Simulation summary

Crystal; Space group; System; Functional; Remark; Result
a-La₂Si₂O₇; -; reaction Si-O + H2O → Si-OH + H-O of one molecule with one Si-O bond, one typical bond, r(Si–O) = 1.64 Å, CN(attacked Si) = 4 O, CN(leaving O) = 1 Si + 2 La, θ at O = 95°, 118° relative to the bond; transition-state theory on r²SCAN+rVV10; "not checked against measurements; a learned potential made the glass; other bonds change too; the search is unsure in glasses with a metal; the highest of 3 saddles; includes the molecule's move from another atom, where it may react more easily; rough, as the saddle's unstable mode wasn't resolved; a higher saddle may lie on the way; no tunnelling or back reaction"; "lg k at 400 °C (rate constant k in s⁻¹, reactant molecule already beside the bond) 2.2; lg k at 900 °C (rate constant k in s⁻¹, reactant molecule already beside the bond) 7.0"
bare Mo(110); -; "C atom (bonded to 2 H and 2 C; C-C 1.51 to 1.52 Å) of intact adsorbed BuNH2, coverage 0.89 per nm²"; PBEsol ΔSCF on r²SCAN+rVV10 geometries; not checked against measurements; core-level C 1s binding-energy shift (relative to C bonded to 2 H and 2 C in gaseous BuNH2, 1.52 and 1.53 Å from its heavy neighbours, after adding the adsorbate-free surface's work function) -0.75 eV
a-InGaZnO (In:Ga:Zn = 3:1:2); -; "O atom (bonded to 1 In and 3 Zn; 3.20 Å from the defect) at interstitial H (charge -1; as a hydroxyl; nearest metals Zn at 2.5 Å, Ga at 2.9 Å, In at 2.9 Å, Ga at 2.9 Å and In at 3.0 Å)"; LAK on r²SCAN geometries; "such values missed their lab check; a learned potential made the glass; it may ionize in a larger cell; metals trap two of the electrons, and in HSE06 such forms are almost never as stable as charge +1"; C_Q(¹⁷O) 2.79 MHz
self-trapped holes (a peroxide at charge +2) in amorphous In-Ga oxide (In:Ga = 1:2); -; on atoms within a few Å of an O site at the top of the valence band, originally bonded to In at 2.02 Å, In at 2.08 Å, In at 2.12 Å; HSE06; "a learned potential made the glass; not checked against measurements, and a related check on crystals missed; a single hole may be bound too weakly; one site in one model"; "(1+/2+) charge transition level below the CBM 1.43 eV; (0/1+) charge transition level below the CBM 2.40 eV; (1+/2+) charge transition level above the VBM 1.53 eV; (0/1+) charge transition level above the VBM 0.56 eV"
TiSi; Pnma; Cᵢ migration, at the highest-energy transition state for diffusion along [010], C coordinated by 2 Ti and 2 Si; r2SCAN; rough, from a coarse k-mesh; relaxation volume ΔV_rel 8.5 Å3
a-InGaZnO (In:Ga:Zn = 5:1:6); -; "Zn atom (neighbours O at 1.95, 2.03, 2.03 and 2.06 Å; nearest metal In at 2.97 Å; 3.75 Å from the defect) at an O vacancy (charge +2; the missing O was bonded to 4 In; nearest metals In at 1.8 Å, In at 2.2 Å, In at 2.2 Å, In at 2.8 Å and In at 3.6 Å)"; r2SCAN; "such values missed their lab check; a learned potential made the glass; includes a lasting rearrangement of the glass"; "⁶⁷Zn NQCC (C_Q) -15.5 MHz; asymmetry parameter of the nuclear quadrupole interaction 0.83"
SiO₂(101) (α-cristobalite, single SiOH: 4.9 nm⁻²); -; "O atom (in C8H11O2Si; bonded to C and Si; accepting an H bond from O; one of 2 alike) of the adsorbed product of the step O-H* + SiPh(OMe)3 → O-SiPh(OMe)2* + MeOH, surface coverage 0.61 nm⁻²"; r²SCAN ΔSCF on r²SCAN+rVV10 geometries; "its lab check passed, but had no case like this; the product may have lower forms"; "O 1s core-level binding energy (CLBE, from the surface's pre-adsorption vacuum level, aligned to one measured peak) 538.28 eV; O 1s core-level shift with respect to the substrate line 0.31 eV; initial-state contribution to the substrate-referenced oxygen 1s binding-energy shift 0.37 eV; final-state (screening) contribution to the O 1s binding energy shift from the substrate line -0.06 eV"
elementary step CH₃C* → CH₃* + C* on the Si termination of MnP-type RhSi(011) in the b < a < c cell setting; -; -; rev-vdW-DF2; not checked against measurements; reaction energy relative to isolated adsorbed species, without coadsorbate interactions 0.18 eV
wurtzite AlN; P6₃mc; Sc_{Al} center, charge state 0; r2SCAN; -; "average Bader charge of 3 N atoms 2.0 Å from the defect center -2.25 e; Bader charge on a single N atom at 2.1 Å from the defect centre -2.26 e; Bader charge on a single N atom at 3.0 Å from the defect centre -2.40 e; average Bader charge of 6 Al atoms 3.1 Å from the defect center 2.40 e; average Bader charge of 4 Al atoms 3.2 Å from the defect center 2.40 e; average Bader charge of 2 N atoms 3.6 Å from the defect center -2.40 e"
RuF₄ adsorbate on RuAl(100), Al-terminated; -; -; rev-vdW-DF2; this method missed its lab check on binding energies; "free energy of adsorption with harmonic vibrational contributions at 200 °C and 10 Pa -6.88 eV; free energy of adsorption with harmonic vibrational contributions at 300 °C and 10 Pa -6.58 eV; free energy of adsorption with harmonic vibrational contributions at 400 °C and 10 Pa -6.28 eV"
amorphous In-Ga-Zn oxide (In:Ga:Zn = 3:1:1); -; "O atom (bonded to 2 In and 1 Ga; 3.44 Å from the defect) at an O vacancy (charge 0; the missing O was bonded to 2 In and 2 Zn; nearest metals In at 1.7 Å, Zn at 2.1 Å, In at 2.2 Å, Zn at 2.6 Å and Ga at 3.2 Å)"; HSE06 on r²SCAN geometries; "such values missed their lab check; a learned potential made the glass"; C_Q(¹⁷O) 3.96 MHz
Br-loss step HfNBr(a) → HfN(a) + Br(a) on the Hf/N-terminated HfN(100) slab; -; -; RPBE//rev-vdW-DF2; "this method puts whole depositions too far uphill; the program warned about an electronic state"; reaction energy relative to isolated adsorbed species, without coadsorbate interactions 0.25 eV